compound & case & theory & remark & result \\
\hline
Ti-for-Al substitution at the (10-10) 180° domain wall of wurtzite-structure AlN & inversion boundary IDB* with zigzag structure, defect with q = +1, periodic wall area 185 Å² per defect & HSE06 on r2SCAN+rVV10 geometries & not checked against measurements; uncorrected for its images' field, which can attract the wall & binding energy to the wall (positive if they attract) 0.070 eV; size of its energy difference between the two domains 0.000 eV \\
vacancy of O at the head-to-tail 90° domain wall on (011) in polar orthorhombic (Pca21) HfO2 & a twin that exchanges b and c, by the operation (a,c,b), charge 0, defect at (0.25, 0.75, 0.25) of the non-polar parent's cell, O site 3-fold in one domain and 4-fold in the other, one defect per 74 Å² of wall & HSE06 on r2SCAN+rVV10 geometries & not checked against measurements; the wall slides freely from some places & binding energy to the wall (positive if they attract) 0.244 eV \\
180° domain wall on (100) in ferroelectric orthorhombic Pca2_1 HfO2 with Ta substituted for Hf at the wall & tetragonal pattern reversed, polar layers in register, charge +1, defect at (0, 0, 0) in the non-polar parent cell, one defect per 51 Å² of wall & PBEsol on r2SCAN+rVV10 geometries & not checked against measurements; uncorrected for its images' field, which can attract the wall & binding energy to the wall (positive if they attract) 0.075 eV; size of its energy difference between the two domains 0.002 eV \\
Ti-for-Ga substitution at the (21-30) 180° domain wall of wurtzite-structure GaN & kinked IDB*, kink spacing 2½ cells, migrating by kink motion, charge state +1, one defect per 87 Å² of wall & r2SCAN on r2SCAN+rVV10 geometries & not checked against measurements; uncorrected for its images' field, which can attract the wall & binding energy to the wall (positive if they attract) 0.181 eV; size of its energy difference between the two domains 0.000 eV \\
180° domain wall on (010) in ferroelectric orthorhombic Pca2_1 ZrO2 with Sc substituted for Zr at the wall & defect of charge -1 at (0, 0, 0) in paraelectric parent coordinates, one per 54 Å² of Pbca-like wall, tetragonal pattern inverted, polar layers unshifted & PBEsol on r2SCAN+rVV10 geometries & not checked against measurements; uncorrected for its images' field, which can attract the wall & binding energy to the wall (positive if they attract) 0.017 eV; size of its energy difference between the two domains 0.001 eV \\
wz-ZnO with V_O at the 180° DW on (11-20) & armchair-type inversion boundary, defect charge 0, wall area per defect 116 Å² & r2SCAN on r2SCAN+rVV10 geometries & not checked against measurements & binding energy to the wall (positive if they attract) 0.104 eV; size of its energy difference between the two domains 0.000 eV \\
180° domain wall on (010) in ferroelectric orthorhombic Pca2_1 Hf0.5Zr0.5O2 with Fe substituted for Hf at the wall & sign change of the tetragonal order parameter at a locally Pbca wall, polar sheets in register, layer-by-layer cation order along c, charge -1 defect at (x, y, z) = (0, 0, 0) of the nonpolar parent cell, one every 53 Å² of wall & r2SCAN+rVV10 & not checked against measurements; uncorrected for its images' field, which can attract the wall & binding energy to the wall (positive if they attract) 0.004 eV; size of its energy difference between the two domains 0.000 eV \\
180° domain wall on (100) in ferroelectric orthorhombic Pca2_1 HfO2 with W substituted for Hf at the wall & tetragonal pattern reversed, polar layers in register, charge +2, defect at (0, 0, 0) in the non-polar parent cell, one defect per 51 Å² of wall & HSE06 on r2SCAN+rVV10 geometries & not checked against measurements; uncorrected for its images' field, which can attract the wall & binding energy to the wall (positive if they attract) 0.163 eV; size of its energy difference between the two domains 0.003 eV \\